Computed values

At the r²SCAN+rVV10 level, Hf1 Ra1 S3 (Pnma) shows a calculated density of 6.62 g/cc, an energy relative to competing phases of 28 meV atom⁻¹ and a crystal binding energy relative to isolated atoms of 5.63 eV/atom.
According to r2SCAN, Ba4HfSn3O12 (Im-3m) has a calculated density of 7.46 g/cc, an energy relative to competing phases of -1 meV atom⁻¹ and a crystal binding energy relative to isolated atoms of 5.69 eV/atom.
At the r²SCAN+D4 level, Br1 Cd1 F1 (R-3m) shows a calculated density of 5.57 g/cc and an energy relative to competing phases of 12 meV atom⁻¹.
At the r2SCAN level, cesium hexafluorohafnate (Cs2HfF6) (P-3m1) shows a calculated density of 5.27 g/cc, an energy relative to competing phases of -43 meV atom⁻¹ and a crystal binding energy relative to isolated atoms of 5.16 eV/atom.
At the r2SCAN level, H6 Rb3 Rh1 (Fm-3m) shows a calculated density of 3.69 g/cc, an energy relative to competing phases of -73 meV atom⁻¹ and a crystal binding energy relative to isolated atoms of 2.56 eV/atom.
At the r2SCAN level, In3SbTe2 (P-3m1) shows a calculated density of 6.80 g/cc, an energy relative to competing phases of 98 meV atom⁻¹, a crystal binding energy relative to isolated atoms of 2.69 eV/atom and a density of states at the Fermi level of 0.25 per eV per atom.
At the r²SCAN+D4 level, Br1 I1 Si6 (P2_1/m) (non-spin-polarized) shows a calculated density of 3.19 g/cc.
According to r2SCAN, Y2Ga2AlSi (P-6m2) has a calculated density of 5.04 g/cc, an energy relative to competing phases of -3 meV atom⁻¹, a crystal binding energy relative to isolated atoms of 4.42 eV/atom and a density of states at the Fermi level of 0.31 per eV per atom.
At the r2SCAN level, Hg1 Pd6 Te2 (I4mm) shows a calculated density of 10.61 g/cc, an energy relative to competing phases of 23 meV atom⁻¹, a crystal binding energy relative to isolated atoms of 3.58 eV/atom and a density of states at the Fermi level of 0.58 per eV per atom.
At the r²SCAN+rVV10 level, Ba3 N1 (P6_3/mcm) shows a calculated density of 3.96 g/cc and a crystal binding energy relative to isolated atoms of 3.35 eV/atom.
According to PBEsol, Ca2 Pb5 Si1 (P4/mmm) has a calculated density of 8.82 g/cc and a density of states at the Fermi level of 0.27 per eV per atom.
At the r²SCAN+rVV10 level, Ge1 P2 Se6 Sn1 (P1) shows a calculated density of 4.66 g/cc, an energy relative to competing phases of 36 meV atom⁻¹ and a crystal binding energy relative to isolated atoms of 3.31 eV/atom.